Crystal, Space group, System, Method, Remark, Result
amorphous InGaZnO4 generated with a cooling rate of 3 K/ps, -, "O atom (bonded to 1 In, 1 Ga and 1 Zn at 1.84 to 2.20 Å) (the higher in coupling of 2 such), defect-free, quenched sample 6", r2SCAN, such values missed their lab check; a learned potential made the glass, ¹⁷O NMR quadrupolar coupling parameter C_Q 5.33 MHz; η (EFG) 0.22
substitutional Si at the Ni site 1.4 Å below the Al-terminated NiAl(100) surface, -, -, RPBE on rescaled rev-vdW-DF2 geometries, "the same calculation in rev-vdW-DF2 missed its lab check on pure metals; metastable, as the impurity lies over 1 eV lower away from the site", segregation energy relative to the equivalent site 4.3 Å below the surface (negative if this site is favored) -0.31 eV
amorphous 2:1:3 indium-gallium-zinc oxide, -, "O atom (bonded to 2 In and 2 Zn; 2.61 Å from the defect) at an O vacancy holding two H (charge +2; as one H on metal and a hydroxyl; the missing O was bonded to 3 In and 1 Zn; nearest metals In at 2.1 Å, In at 2.1 Å, Zn at 2.5 Å, In at 2.6 Å and Zn at 3.2 Å)", HSE06 on r²SCAN geometries, such values missed their lab check; a learned potential made the glass, ¹⁷O NMR quadrupolar coupling parameter C_Q -3.31 MHz
monoclinic ZrO2, P21/c, "Ge on Zr's site next to La on Zr's site, charge 0, spin 1/2, about C1 symmetry, nucleus: Zr with 7 O at 2.02 to 2.37 Å, 2.13 Å from the atom with the most spin", PBEsol on HSE06 geometries, "a lower, rearranged state exists; the isotropic part is numerically unsure by about 3 MHz; the isotropic part lacks core polarization", a_iso(⁹¹Zr) 9.15 MHz
gaseous Cu(nacnac)(OH2), -, "name: aqua(N,N'-dimethyl-2,4-pentanediiminato)copper", G0W0@ωB97X-D3(BJ)//ωB97X-D3(BJ), not checked against measurements, "electron binding energy of occupied level 13, numbered downward from the highest with degenerate levels taken together 13.5 eV; electron binding energy of occupied level 14, numbered downward from the highest with degenerate levels taken together 14.0 eV; electron binding energy of occupied level 15, numbered downward from the highest with degenerate levels taken together 14.0 eV; electron binding energy of occupied level 16, numbered downward from the highest with degenerate levels taken together 14.2 eV; electron binding energy of occupied level 17, numbered downward from the highest with degenerate levels taken together 14.8 eV; electron binding energy of occupied level 18, numbered downward from the highest with degenerate levels taken together 15.4 eV"
Zn/Hf co-substituted wurtzite GaN with cation-site fractions of 8.33% Zn and 8.33% Hf, -, "(0001) film at -2% biaxial strain, one quasi-random Ga40Zn4Hf4N48 cell, uniform polarization reversal through the layered hexagonal structure", LDA, not checked against measurements, energy barrier for polarization reversal 559.3 meV per formula unit; energy difference between the reversed and initial states at fixed dopant positions 2.2 meV per formula unit; P_s = ΔP/2 along the c axis 139.5 μC/cm²
GaN, P6_3mc, "nitrogen recoil atom, wurtzite structure, bonded to 4 Ga, 192-atom cell at 0 K, kicked along [-1 0.57 0.43 0.55], 33° from pointing at a bonded neighbour, on a line that passes 1.1 Å from the Ga atom 1.6 Å ahead, one trajectory after a recoil of 17.2 eV", r²SCAN molecular dynamics, -, time of maximum E_pot 97.4 fs; recoil atom displacement at peak potential energy 4.21 angstrom; d_min(Ga–Ga) reached in the cell 2.56 angstrom; closest approach between any gallium atom and any nitrogen atom in the cell 1.38 angstrom; d_min(N–N) reached in the cell 1.33 angstrom
aqueous oxidation of the Si-Si bond of SiH2-SiH2 in the ring SiH2(SiH2)3 (a cluster model of amorphous silicon) by HO2⁻, -, "3 further explicit waters, etchant at 1 mol/L, an alternative to the lowest path found, multistep oxidation", DLPNO-CCSD(T)/CBS//B3LYP-D4 plus ωB97M-V/SMD solvation, this method missed its lab check, "overall free-energy barrier ΔG‡ (25 °C, largest climb from the reactants or any earlier minimum) 33.5 kJ/mol"